Simulation summary

## Li4ZnGa2 (R-3m)
r²SCAN results
density: 3.75 g/cm³
energy above competing phases: 5 meV/atom
cohesive energy: 2.24 eV/atom
states at Fermi level: 0.21 per eV per atom